DFT results

harmonic transition-state theory on RPBE//rev-vdW-DF2 gives the reaction NH3* + Cl* → NH2* + HCl* on Mo/Si-terminated tetragonal MoSi2(110) a log10 of the site-normalized forward rate constant in s⁻¹ at unit coverages, 200 °C of -4.4, a log10 of the site-normalized forward rate constant in s⁻¹ at unit coverages, 300 °C of -1.6, a log10 of the site-normalized forward rate constant in s⁻¹ at unit coverages, 400 °C of 0.3 and a log₁₀(k_−1/s⁻¹), reverse step, per site with θ = 1 for each reacting adsorbate, T = 300 °C of 10.0.
harmonic transition-state theory on RPBE//rev-vdW-DF2 predicts that the reaction MoCp2* + O* → Mo(Cp)* + cyclo[CH(O)CHCHCHCH]* on Mo(111) (remark: only an estimate, as no saddle converged) has a log10 of the site-normalized forward rate constant in s⁻¹ at unit coverages, 200 °C of -10.8, a log10 of the site-normalized forward rate constant in s⁻¹ at unit coverages, 300 °C of -6.7, a log10 of the site-normalized forward rate constant in s⁻¹ at unit coverages, 400 °C of -3.8 and a log₁₀(k_−1/s⁻¹), reverse step, per site with θ = 1 for each reacting adsorbate, T = 300 °C of -4.7.
harmonic transition-state theory on RPBE//rev-vdW-DF2 predicts that Cu(111): cyclo[C(O)CHCHCHCHCHCHCH]* → cyclo[C(O)CCHCHCHCHCHCH]* + H* has a log10 of the forward rate constant in s⁻¹ at 200 °C of 1.2, a log10 of the forward rate constant in s⁻¹ at 300 °C of 3.3, a log10 of the forward rate constant in s⁻¹ at 400 °C of 4.9 and a log₁₀(k_−1/s⁻¹), reverse step, per site with θ = 1 for each reacting adsorbate, T = 300 °C of 8.2.
harmonic transition-state theory on rev-vdW-DF2 predicts that SiH2CH3* → CH3* + SiH2* on the Sc/Si-terminated ScSi(010) surface (lattice parameters c < a < b) (remark: this method missed its lab check on barriers; the program warned about an electronic state) has a log10 of the forward rate constant in s⁻¹ at 200 °C of 5.4, a log10 of the forward rate constant in s⁻¹ at 300 °C of 6.5, a log10 of the forward rate constant in s⁻¹ at 400 °C of 7.3 and a log₁₀(k_−1/s⁻¹), reverse step, per site with θ = 1 for each reacting adsorbate, T = 300 °C of 5.9.
harmonic transition-state theory on r2SCAN+rVV10//rev-vdW-DF2 gives splitting of chemisorbed AlHCl into adsorbed AlCl and a hydrogen adatom on Al-terminated θ-CuAl2(001) (remark: the same calculation in rev-vdW-DF2 missed its lab check on barriers) a log10 of the forward rate constant in s⁻¹ at 200 °C of 6.2, a log10 of the forward rate constant in s⁻¹ at 300 °C of 7.4, a log10 of the forward rate constant in s⁻¹ at 400 °C of 8.2 and a log₁₀(k_−1/s⁻¹), reverse step, per site with θ = 1 for each reacting adsorbate, T = 300 °C of 11.0.
harmonic transition-state theory on r2SCAN+rVV10//rev-vdW-DF2 predicts that the dissociation of adsorbed Al(CH3)Cl2 into adsorbed Al(CH3)Cl and Cl on the Al/Co-terminated CoAl(110) surface (remark: the same calculation in rev-vdW-DF2 missed its lab check on barriers; the saddle is mainly another motion than the bond's breaking; the slab's lower magnetic state isn't used) has a log10 of the forward rate constant in s⁻¹ at 200 °C of 12.6, a log10 of the forward rate constant in s⁻¹ at 300 °C of 12.5, a log10 of the forward rate constant in s⁻¹ at 400 °C of 12.5, a log₁₀(k_−1/s⁻¹), reverse step, per site with θ = 1 for each reacting adsorbate, T = 300 °C of 6.7 and a log10 of the reactive uptake coefficient per gas-surface collision at T = 300 °C of 0.0.
harmonic transition-state theory on rev-vdW-DF2 predicts that Ta(CH$_{3}$O)$_{4}$* → Ta(CH$_{3}$O)$_{3}$* + CH$_{3}$O* on Si-terminated TaSi$_{2}$(10-12) (remark: this method missed its lab check on barriers) has a log10 of the forward rate constant in s⁻¹ at 200 °C of 4.0, a log10 of the forward rate constant in s⁻¹ at 300 °C of 5.3 and a log10 of the forward rate constant in s⁻¹ at 400 °C of 6.1.
harmonic transition-state theory on rev-vdW-DF2 gives the reaction IrH(PF3)3* → IrH(PF3)2* + PF3* on Ir(111) (remark: this method missed its lab check on barriers; the saddle is mainly another motion than the bond's breaking) a log10 of the forward rate constant in s⁻¹ at 200 °C of 11.9, a log10 of the forward rate constant in s⁻¹ at 300 °C of 11.9, a log10 of the forward rate constant in s⁻¹ at 400 °C of 12.0 and a log₁₀(k_−1/s⁻¹), reverse step, per site with θ = 1 for each reacting adsorbate, T = 300 °C of 6.6.
harmonic transition-state theory on r2SCAN+rVV10//rev-vdW-DF2 predicts that the reaction Ru(C2H5)Cp(CO)2* → Ru(C2H4)Cp(CO)2* + H* on Ru(0001) precovered with 7.5 NH per nm² (lateral cell area: 1.59 nm²) (remark: the same calculation in rev-vdW-DF2 missed its lab check on clean surfaces' barriers; may be too fast, as any rise to the separated fragments isn't counted) has a log10 of the forward rate constant in s⁻¹ at 200 °C of 2.3, a log10 of the forward rate constant in s⁻¹ at 300 °C of 4.0, a log10 of the forward rate constant in s⁻¹ at 400 °C of 5.1 and a log10(sr) at 300 °C, with sr the reactive sticking coefficient without blocking by the layer of 0.0.
harmonic transition-state theory on RPBE//rev-vdW-DF2 gives Ti(HF)(NH)F* → Ti(NH)F* + HF* on N/Ti-terminated TiN(100) (remark: freeing the products takes more than this barrier; a reactant or product has no intact minimum) a log10 of the forward rate constant in s⁻¹ at 200 °C of 11.8, a log10 of the forward rate constant in s⁻¹ at 300 °C of 12.0 and a log10 of the forward rate constant in s⁻¹ at 400 °C of 12.2.
harmonic transition-state theory on optB88-vdW//rev-vdW-DF2 gives the surface reaction SiH3SiHSiH3_ads → SiH3SiH_ads + SiH3_ads on NbSi2(10-12), Si termination (remark: the same calculation in rev-vdW-DF2 missed its lab check on barriers) a log10 of the forward rate constant in s⁻¹ at 200 °C of 10.9, a log10 of the forward rate constant in s⁻¹ at 300 °C of 11.3, a log10 of the forward rate constant in s⁻¹ at 400 °C of 11.5 and a log₁₀(k_−1/s⁻¹), reverse step, per site with θ = 1 for each reacting adsorbate, T = 300 °C of 7.6.
harmonic transition-state theory on rev-vdW-DF2 predicts that the reaction Ti(C2H4)CpCl2* → TiCpCl2* + C2H4* on Al-terminated γ-TiAl(110) (remark: this method missed its lab check on barriers) has a log10 of the forward rate constant in s⁻¹ at 200 °C of 8.2, a log10 of the forward rate constant in s⁻¹ at 300 °C of 9.1, a log10 of the forward rate constant in s⁻¹ at 400 °C of 9.8 and a log₁₀(k_−1/s⁻¹), reverse step, per site with θ = 1 for each reacting adsorbate, T = 300 °C of 4.8.